Within M06-SX, the point defect Ga_{Zn} (site 3 of 3) in Mo₂O₉Zn₃ (space group P2₁/m, monoclinic) (substitution level 1/6) is found to have a calculated largest eigenvalue gap in the neighborhood of the Fermi level of 3.507 eV, a calculated energy separation between the highest filled and lowest empty states of 0.908 eV, a total magnetization of the cell of 0.998 Bohr magnetons and a maximum atom-resolved spin moment of 0.735 Bohr magnetons.
Within PBEsol, a (110)-oriented surface of GaMgNiRu (space group F4̄3m, cubic) (slab thickness = 8.4 Å) is found to have a calculated band gap E_g of 0.0 eV.
Within PBE0, the point defect B_{Ga} in chalcopyrite copper gallium selenide (space group I4̄2d, tetragonal) (substitution level 1/10) is found to have a calculated largest eigenvalue gap in the neighborhood of the Fermi level of 2.242 eV and a calculated energy separation between the highest filled and lowest empty states of 2.242 eV. In the lab, undoped CuGaSe2 (chalcopyrite, I-42d) shows a band gap of 1.7 eV.
The (100) surface of Mg2Rh2Si (space group P4/mbm) (6.1 Å film) was studied in LDA, where its vacuum work function equals 4.0 eV.
The point defect V_{P}× (site 2 of 3) in In₈P₃Sb₅ (space group R3m, rhombohedral) (48-atom simulation cell, with respect to the elemental phases) was studied in r²SCAN+D4+SOC (remark: doubtful: it includes the strain energy of another functional's geometry), where its formation enthalpy equals 2.3 eV.
The point defect Zr_{Ti} in orthorhombic perovskite BTO (substitution level 1/8) was studied in r2SCAN, where its lattice parameter a equals 3.995 Å, its cell parameter along the b axis equals 5.745 Å, its lattice parameter c equals 5.770 Å, its average distance from the dopant site to its 6 nearest neighbors equals 2.099 Å and its ΔV_atom/V_atom equals 1.682 %.
Within LDA, Ge₃RhSr (space group I4mm, tetragonal) is found to have a density of states within about 0.2 eV of the Fermi energy of 0.362 states/eV per atom.
Within r²SCAN+rVV10, a (110)-oriented surface of AgMnZn (space group P4/nmm, tetragonal) (slab thickness = 5.9 Å) is found to have a density of states within about 0.2 eV of the Fermi energy of 0.520 states/eV per atom.
Within OFR2, Al₃NiPt₂ (space group P4̄m2, tetragonal) is found to have a density of states within about 0.4 eV of the Fermi energy of 0.503 states/eV per atom.
Hf₅SSe₉ (space group Cm, monoclinic) was studied in r²SCAN+D3(BJ), where its calculated band gap E_g equals 0.8 eV.
Within r2SCAN, a (100)-oriented surface of Hf₂Si₂W (space group P4/mbm, tetragonal) (slab thickness = 13.2 Å) is found to have a vacuum work function of 4.1 eV.
Within MS-PBEl, the point defect V_{O}× (next to 1 Mg and 3 Sn) in CdMgO₆Sn₄ (space group Cm, monoclinic) (36-atom simulation cell, with respect to the elemental phases) (remark: doubtful: it includes the strain energy of another functional's geometry) is found to have a formation enthalpy of 4.1 eV.
MgRhY (space group Pnma, orthorhombic) was studied in PBEsol, where its density of states within about 0.4 eV of the Fermi energy equals 0.514 states/eV per atom.
W (space group Pm-3n) was studied in r²SCAN+SOC, where its density of states within about 0.4 eV of the Fermi energy equals 0.360 states/eV per atom.
Co substituting for Rh in Nb2Ir9Rh (space group P4/mmm) (1 in 4) was studied in PBEsol, where its density of states within about 0.4 eV of the Fermi energy equals 0.788 states/eV per atom and its spin polarization near the Fermi level equals -3.17 %.
Al₃NiPtRh (space group I4/mmm, tetragonal) was studied in r²SCAN+rVV10, where its volume equals 13 Å3/atom.
A neutral Rb-on-K antisite in RbKCa2Sb2 (space group P4mm) (24-atom cell) was studied in HSE06, where its calculated largest eigenvalue gap in the neighborhood of the Fermi level equals 2.123 eV and its calculated energy separation between the highest filled and lowest empty states equals 2.123 eV.
A (110)-oriented surface of AuLa₂Rh₂ (space group Cmmm, orthorhombic) (slab thickness = 7.6 Å) was studied in PBEsol, where its calculated band gap E_g equals 0.0 eV.
The (110) surface of W4Mo4Cr (space group Fmmm) (8.0 Å film) was studied in HSE06 (remark: doubtful: it includes the strain energy of another functional's geometry), where its specific surface energy equals 3.8 J m⁻².
Within r2SCAN, a neutral Hf-on-In antisite (next to 4 Hf, 4 In and 4 Sc) in Sc2HfIn3 (space group P4/mmm) (24-atom cell, from the pure elements) is found to have a formation enthalpy of 0.9 eV.
The point defect V_{Zn}× (site 2 of 4) in LaMg₄Zn₈ (space group C2/m, monoclinic) (26-atom simulation cell, with respect to the elemental phases) was studied in PBEsol, where its formation enthalpy equals 1.1 eV.
Within r2SCAN, the point defect Oᵢ× in LaScZn₂ (space group P4/mmm, tetragonal) (supercell of 32 atoms) is found to have a maximum atomic displacement in the host lattice of 0.101 Å.
Within r2SCAN, the point defect V_{Ga}× in GaHf₃N (space group Cmcm, orthorhombic) (supercell of 30 atoms) is found to have an average nearest-neighbor outward relaxation at the defect site of -0.033 Å and a maximum atomic displacement in the host lattice of 0.088 Å.
Within HSE06, Ge₆NbSc₉ (space group P1, triclinic) (middle pair) (remark: doubtful: the average over energy may be far from the value at the Fermi level itself, and can even change the other way) is found to have a density of states within about 0.4 eV of the Fermi energy of 0.437 states/eV per atom.